Computed values

Within r2SCAN meta-GGA, CoZn (space group P4/mmm) is found to have a Co-3d N(E$_{F}$) per eV per Co atom of 0.97 and a Zn-3d N(E$_{F}$) per eV per Zn atom of 0.009.
Within r2SCAN meta-GGA, Gd2Ti3Ge4 (space group Pnma) is found to have a DOS(E$_{F}$) of 0.50 per eV per atom.
AgSe$_{8}$Ti$_{4}$ (space group R-3m) was studied in r2SCAN meta-GGA, where its net spin moment equals 0.06 Bohr magnetons per atom.
Within r2SCAN meta-GGA, Mg$_{5}$Ni$_{4}$Sc$_{9}$ (space group P4/mmm) is found to have a plasma energy ħω_p of 2.38 eV, a root-mean-square Fermi velocity of 2.40 ×10⁵ m/s, an electrical resistivity times electron MFP of 22.8 ×10⁻¹⁶ Ω m², a min. plasma freq. of 1.92 eV, an ω$_{p}$,max of 3.11 eV and a ρλ product along the best axis of 15.8 ×10⁻¹⁶ Ω m².
HfO$_{6}$V$_{2}$ (space group C2/m) was studied in r2SCAN+U shifted to the HSE06 gap, where its threshold energy for direct absorption of 1 per micrometer equals 3.00 eV, its calculated onset–gap separation (E$_{onset}$ − E$_{gap}$) equals 0.04 eV, its threshold energy for direct absorption of 10 per micrometer equals 3.53 eV, its direct contribution to the absorption coefficient at 589 nm equals 0.00 per μm and its ideal solar cell efficiency for a 0.5 μm thick absorber with direct absorption only equals 4.3 %.
Within r2SCAN meta-GGA, CuOSc$_{3}$ (space group Pm-3m) (remark: metallic, and in good metals electrons carry most of the heat) is found to have a K/G of 1.50, a speed of sound (longitudinal) of 6.90 km/s, a transverse elastic wave velocity v$_{t}$ of 4.10 km/s, a Debye velocity of 4.54 km/s, a Θ$_{D}$ of 535 K and a κ$_{ph}$,min of 1.3 W/(m·K).
GaLaPo$_{2}$ (space group R-3m) was studied in r2SCAN+rVV10, where its electron effective mass m* equals 0.50 m₀.
Within r2SCAN+U+rVV10, Br$_{8}$NaV$_{3}$ (space group R-3m) is found to have a V 3d orbital occupancy per atom of 3.6, a normalized first moment of the occupied V 3d projected density of states about E$_{F}$ of -1.44 eV, a Br 4p orbital occupancy per atom of 5.5 and a normalized first moment of the occupied Br 4p projected density of states about E$_{F}$ of -3.07 eV.
Within r2SCAN meta-GGA, In$_{4}$La$_{3}$ (space group Immm) is found to have a La-5d N(E$_{F}$) per eV per La atom of 0.99, a La-4f N(E$_{F}$) per eV per La atom of 0.059, an In-5s N(E$_{F}$) per eV per In atom of 0.012 and an In-5p N(E$_{F}$) per eV per In atom of 0.30.
Within r2SCAN meta-GGA, Ag$_{7}$In$_{2}$MgSn$_{2}$ (space group I4/mmm) is found to have a plasma energy ħω_p of 5.78 eV, a root-mean-square Fermi velocity of 8.83 ×10⁵ m/s, an electrical resistivity times electron MFP of 13.7 ×10⁻¹⁶ Ω m², a min. plasma freq. of 4.38 eV, an ω$_{p}$,max of 6.36 eV and a ρλ product along the best axis of 11.6 ×10⁻¹⁶ Ω m².
Within r2SCAN meta-GGA, CuRbS$_{3}$Zr (space group Cmcm) is found to have an absolute value of eQV_zz/h at the copper nucleus of 4.14 MHz, a highest-frequency Cu NQR line of 2.13 MHz, an electric field gradient (EFG) V$_{zz}$ at zirconium nuclei of 2.37 ×10²¹ V/m², an asymmetry parameter η of the Zr EFG tensor of 0.14, an absolute value of eQV_zz/h at the zirconium nucleus of 10.1 MHz and a highest-frequency Zr NQR line of 3.02 MHz.
Within r2SCAN+rVV10, FeRhSe$_{2}$ (space group P-4m2) is found to have a largest magnetic moment from the spin density integrated over an atomic sphere of 3.05 Bohr magnetons.
Within r2SCAN meta-GGA, Nb$_{5}$Ta$_{2}$V (space group I4/mmm) is found to have a plasma energy ħω_p of 4.70 eV, a root-mean-square Fermi velocity of 3.43 ×10⁵ m/s, an electrical resistivity times electron MFP of 8.62 ×10⁻¹⁶ Ω m², a min. plasma freq. of 4.47 eV, an ω$_{p}$,max of 5.14 eV and a ρλ product along the best axis of 7.51 ×10⁻¹⁶ Ω m².
Al$_{4}$AuNiY$_{2}$ (space group Amm2) was studied in r2SCAN meta-GGA, where its average volume per atom equals 18.6 Å³/atom.
Within r2SCAN meta-GGA, GaRu$_{4}$ScZr$_{2}$ (space group R-3m) is found to have a plasma energy ħω_p of 4.11 eV, a root-mean-square Fermi velocity of 4.74 ×10⁵ m/s, an electrical resistivity times electron MFP of 14.8 ×10⁻¹⁶ Ω m², a min. plasma freq. of 4.02 eV, an ω$_{p}$,max of 4.27 eV and a ρλ product along the best axis of 13.8 ×10⁻¹⁶ Ω m².
Within r2SCAN meta-GGA, Mg$_{4}$Sc$_{5}$Ti (space group P4/mmm) is found to have a shear modulus G of 32.0 GPa, a Young modulus of 80.3 GPa, a Poisson coefficient of 0.25, a density of 2.69 g/cc, a hydrostatic bulk modulus of 54.4 GPa and an A$_{U}$ of 2.5.